Calculated properties

HgZnS2 [Pna21], (001) biaxial strain, ε = -1%
functional: HSE06
lowest zone-centre optic mode frequency (negative when imaginary): 33.18 cm^-1

Ag2Zn3 [R-3m]
functional: PBEsol
lowest zone-centre optic mode frequency (negative when imaginary): 92.24 cm^-1

alpha-GaN, ε_biax = +3% in the (10-10) plane, all other strains zero
functional: PBEsol
lowest zone-centre optic mode frequency (negative when imaginary): 136.8 cm^-1
average high-frequency dielectric constant: 6.316
direction-averaged n(0): 2.513
observed: unstrained GaN (P63mc): refractive index = 2.6 (near the band-gap wavelength); unstrained GaN (hexagonal, P63mc): electronic permittivity = 5.35 (298 K)

Mg2EuAs2 [P-3m1]
functional: HSE06
lowest zone-centre optic mode frequency (negative when imaginary): 94.71 cm^-1

Ba2LiAuAs2 [P-6m2], (10-10) biaxial strain, ε = -1%
functional: r2SCAN
lowest zone-centre optic mode frequency (negative when imaginary): 65.22 cm^-1

CuAu-I GaAlAs2
functional: r2SCAN
lowest zone-centre optic mode frequency (negative when imaginary): 89.61 cm^-1
directionally averaged lattice thermal conductivity κL at 300 K: 44.06 W/m·K
lattice thermal conductivity κ⊥ (normal to c) at 300 K: 45.97 W/m·K
average lattice thermal conductivity of the isotopically pure crystal at 300 K: 44.93 W/m·K
observed: Al0.5Ga0.5As (alloy, F-43m): thermal conductivity = 11 W/(m K) (alloy)

Au8Al [I4/mmm]
functional: EAM (force field)
lowest zone-centre optic mode frequency (negative when imaginary): 62.90 cm^-1

KNaTl2Br4 [P2/m]
functional: PBEsol
lowest zone-centre optic mode frequency (negative when imaginary): 25.65 cm^-1
average high-frequency dielectric constant: 3.764
direction-averaged n(0): 1.940

AuCu3In2 [Amm2]
functional: MACE-MPA-0 (machine-learned potential)
lowest zone-centre optic mode frequency (negative when imaginary): 45.21 cm^-1

In2GaAsBi2 [Imm2]
functional: PET-MAD-S 1.6 (machine-learned potential)
remark: metallic, and in good metals electrons carry most of the heat; the lattice part leaves out scattering by electrons, so may be too high
lowest zone-centre optic mode frequency (negative when imaginary): 36.46 cm^-1
directionally averaged lattice thermal conductivity κL at 300 K: 5.290 W/m·K
average lattice thermal conductivity of the isotopically pure crystal at 300 K: 5.297 W/m·K

Cs4AgI3 [Cmmm], at 4 GPa
functional: r2SCAN
lowest zone-centre optic mode frequency (negative when imaginary): -31.57 cm^-1
average high-frequency dielectric constant: 3.826
direction-averaged n(0): 1.956

In4Co4BiSb3 [P-43m]
functional: PBEsol
lowest zone-centre optic mode frequency (negative when imaginary): 60.39 cm^-1